Calculated properties

crystal  symmetry  functional  result
GdCuS$_2$  P2$_1$/c  r²SCAN  electron effective mass m$_e$* along the b direction 0.57 m₀; electron effective mass at 20° from c* 0.58 m₀; effective electron mass at 20° to the a direction 1.8 m₀
ordered Mg$_{0.2}$Cd$_{0.8}$S  R3m  r²SCAN+rVV10  in-plane (ab) electron effective mass 0.19 m₀; effective electron mass in the c direction 0.21 m₀
C$_6$H$_{16}$I$_2$N$_2$Pt  C2/c  r²SCAN+rVV10  m$_e$* (13° from [101]) 0.84 m₀; electron effective mass m$_e$* along the b direction 1.2 m₀; m$_e$* (3° from [10$\bar{1}$]) 11 m₀
Na$_5$TaS$_4$Cl$_2$  Amm2  r²SCAN+rVV10  electron effective mass m$_e$* along the b direction 1.1 m₀; effective electron mass in the c direction 1.2 m₀; electron effective mass along the a axis 7.9 m₀
BiMgIn$_2$O$_6$  R3  r²SCAN  in-plane (ab) electron effective mass 0.64 m₀; effective electron mass in the c direction 0.51 m₀
LaBTeO$_5$  Pbca  r²SCAN  electron effective mass along the a axis 1.3 m₀; effective electron mass in the c direction 3.0 m₀; electron effective mass m$_e$* along the b direction 4.6 m₀
BaNiSc$_2$S$_4$  Cmcm  r²SCAN  electron effective mass along the a axis 0.59 m₀; electron effective mass m$_e$* along the b direction 1.8 m₀; effective electron mass in the c direction 1.9 m₀
CaIrF$_5$  C2/c  r²SCAN  effective electron mass in the c direction 0.61 m₀; electron effective mass m$_e$* along the b direction 8.9 m₀
Ag4SF  P-1  r²SCAN  m$_e$* (18° from [11$\bar{1}$]) 0.25 m₀; m$_e$* (12° from [1$\bar{1}$0]) 0.42 m₀; m$_e$* (12° from [011]) 1.4 m₀
thallium nickelate perovskite  P2$_1$/c  r²SCAN+U  electron effective mass at 16° from c* 0.44 m₀; electron effective mass m$_e$* along the b direction 0.86 m₀; effective electron mass at 16° to the a direction 1.8 m₀
C6H9BrN4O  P-1  r²SCAN+rVV10  effective electron mass along a direction 3° from [010] 1.6 m₀; effective electron mass at 10° to the a direction 2.7 m₀
LaAcO$_2$Te  I4mm  r²SCAN  in-plane (ab) electron effective mass 0.49 m₀; effective electron mass in the c direction 2.4 m₀
Rb$_2$NaInI$_4$  P2/m  r²SCAN+rVV10  electron effective mass m$_e$* along the b direction 0.38 m₀; m$_e$* at 4° from c 0.50 m₀; m$_e$* at 4° from the (100) plane normal 2.3 m₀
K2CuF8  C2/m  r²SCAN  electron effective mass m$_e$* along the b direction 1.9 m₀; m$_e$* at 2° from c 5.0 m₀
ordered SnTe$_{0.5}$Se$_{1.5}$  Pm  r²SCAN+rVV10  effective electron mass in the c direction 0.26 m₀; electron effective mass along the a axis 0.50 m₀; electron effective mass m$_e$* along the b direction 0.55 m₀
LiInSnCl$_6$  P$\bar{3}$1c  r²SCAN+rVV10  in-plane (ab) electron effective mass 1.1 m₀; effective electron mass in the c direction 0.98 m₀
K$_2$Li$_4$AsP  Pmm2  r²SCAN  electron effective mass m$_e$* along the b direction 0.25 m₀; effective electron mass in the c direction 0.31 m₀; electron effective mass along the a axis 0.45 m₀
Li$_3$YS$_3$  R$\bar{3}$  r²SCAN  in-plane (ab) electron effective mass 0.94 m₀; effective electron mass in the c direction 5.9 m₀
Au$_2$SiS$_3$  Cmc2$_1$  r²SCAN+rVV10  electron effective mass along the a axis 0.30 m₀; electron effective mass m$_e$* along the b direction 0.44 m₀; effective electron mass in the c direction 1.4 m₀
CsFe(SO$_4$)$_2$  P$\bar{3}$  r²SCAN+U  in-plane (ab) electron effective mass 6.1 m₀
Li$_2$PuGeSe$_4$  P2/m  r²SCAN  m$_e$* at 15° from the (100) plane normal 6.0 m₀; m$_e$* at 15° from c 11 m₀; electron effective mass m$_e$* along the b direction 11 m₀
Na$_2$Ga$_3$Sb$_3$  Pnma  r²SCAN+rVV10  electron effective mass m$_e$* along the b direction 0.13 m₀; effective electron mass in the c direction 0.24 m₀; electron effective mass along the a axis 0.25 m₀
Li12UN6  R-3  r²SCAN  in-plane (ab) electron effective mass 7.4 m₀; effective electron mass in the c direction 2.7 m₀
CsAgCl$_4$  C2/c  r²SCAN+rVV10  m$_e$* at 11° from the (100) plane normal 1.2 m₀; m$_e$* at 11° from c 4.5 m₀; electron effective mass m$_e$* along the b direction 7.5 m₀